{"compound": "near-interface N dangling bond with three Ga back bonds for Si3N4 on polar-oriented GaN", "system": "0.8 Å into the GaN from interface 2, the N face, (000-1), of GaN against Si3N4, total charge 0, reaction: N-H + H′2 → N-H′ + HH′", "method": "r2SCAN+rVV10", "remark": "one path at one site in one model; an end point may not be fully relaxed; the path dips below its start; not checked against measurements", "energy of the initial state relative to the neutral passivated site alone and H2 in the gas [eV]": 0.26}
{"compound": "threefold-coordinated Si with two C and one N neighbours and an unpaired dangling bond, near the nitrided SiO₂/4H-SiC(11-20) interface", "system": "0.6 Å into the 4H-SiC from interface 1, total charge 0, reaction: Si-H + H′2 → Si-H′ + HH′", "method": "r²SCAN", "remark": "one path at one site in one model; an end point may not be fully relaxed; the same calculation in HSE06 missed its lab check", "energy of the initial state relative to the neutral passivated site alone and H2 in the gas [eV]": 0.48, "energy of the transition state relative to the neutral passivated site alone and H2 in the gas [eV]": 2.57, "energy of the final state relative to the neutral passivated site alone and H2 in the gas [eV]": 0.80}